Computed values

DD-PBE0 on HSE06 geometries gives a N–vacancy defect pair (N_P–V_Ga) in cubic gallium phosphide (charge -2, spin 1/2, about C1 symmetry, nucleus: P with 3 Ga at 2.33 to 2.37 Å, 3.44 Å from the atom with the most spin) (remark: the isotropic part lacks core polarization) an isotropic ³¹P hyperfine coupling a of 408 MHz and an axial ³¹P hyperfine coupling b (A∥ = a + 2b) of 87.0 MHz.
DFT-r2SCAN gives an In atom (bonded to 6 O at 2.15 to 2.35 Å) in a-InGaZnO (In:Ga:Zn = 2:1:1) (defect-free, quenched sample 8) (remark: such values missed their lab check, which had only other elements; a learned potential made the glass) a quadrupole coupling C_Q of ¹¹⁵In of -135 MHz and a field-gradient asymmetry η of 0.68.
PBEsol ΔSCF on r2SCAN geometries gives the S vacancy in zinc-blende ZnS (charge -2, atom: Zn with 1 Zn at 2.41 Å and 3 S at 2.44 to 2.72 Å, 1.9 Å from the defect) (remark: such values missed their lab check, which had only other elements) a core-level Zn 2p binding-energy shift (relative to the perfect crystal) of -1.35 eV.
PBEsol ΔSCF on r2SCAN+rVV10 geometries predicts that a C atom (bonded to O and Co, and to 3 Ru of the surface; one of 4 alike) of intact adsorbed dicobalt hexacarbonyl tert-butylacetylene on Ru(0001) (clean surface) (coverage 0.63 per nm²) (remark: its lab check passed, but had no case like this; partly dissociated, with a bond stretched by over 18%) has a core-level C 1s binding energy (from the Fermi level, calibrated to one measured line) of 285.46 eV.
B2GP-PLYP-D3(BJ)//ωB97X-D3(BJ) gives the gas-phase ion-pair formation e⁻ + MoF5(hmds) → MoF5⁻ + hmds⁺ (rearranged) + e⁻ (hmds: bis(trimethylsilyl)amido) (remark: not checked against measurements) a thermochemical threshold energy at 0 K of 5.17 eV.
ωB97M-V/SMD//B3LYP-D4 predicts that the aqueous oxidation of the Si-H bond of Si(GeH3)(SiH3)2-H (a cluster model of SiGe) by H2O2 (3 further explicit waters, etchant at 1 mol/L, multistep oxidation) (remark: this method missed its lab check; the change with temperature is unreliable) has a Gibbs energy barrier at 80 °C (largest rise from the reactants or any minimum reached first) of 155.2 kJ/mol and a log10 of the Eyring rate per bond in s⁻¹ (80 °C, 1 mol/L of etchant) of -10.1.
HSE06-D3(BJ)//r2SCAN+rVV10 gives the ligand transfer F* + TiBr4 → Br* + TiFBr3, which hands Br to a top La atom (originally bonded to 9 F) on (0001) facet of LaF3 (1.33 nm² cell) (remark: r2SCAN+rVV10 missed its lab check on barriers; a higher saddle may lie on the way; other bonds change too; the saddle may be that of another motion) an activation barrier (from the adsorbed state) of 0.30 eV, a transition-state energy (relative to the separated reactants) of -1.23 eV, a reverse barrier (from the adsorbed products) of 0.71 eV and an overall barrier (largest rise from any state to a later one, desorption included) of 1.48 eV.
RPBE//rev-vdW-DF2 gives adsorbed CO2 → adsorbed CO + adsorbed O on η2-CuAl(001) with Al/Cu termination, lattice axes labelled so that b < c < a (remark: not checked against measurements) a reaction energy (each species adsorbed separately) of 0.07 eV.